Ca1 O4 Y1 in Cm, No. 8 by r2SCAN and HSE06 (remark: signs depend on the cell's orientation) -> e31 0.09 C/m², e32 0.04 C/m², e33 -0.16 C/m², e35 -0.11 C/m²
Sr2BiInS5 in Cmc21 by r2SCAN+rVV10 and r2SCAN (remark: signs depend on the cell's orientation) -> e15 0.58 C/m², e24 0.21 C/m², e31 0.20 C/m², e32 0.32 C/m², e33 0.03 C/m²
Be1 S1 in R3m, No. 160 by DFT-r2SCAN (remark: signs depend on the cell's orientation) -> e15 0.13 C/m², e22 -0.15 C/m², e31 0.13 C/m², e33 -0.28 C/m²
B6 Co4 O13 in I-43m, No. 217 by r2SCAN+U and HSE06 (remark: signs depend on the cell's orientation) -> e14 -0.12 C/m²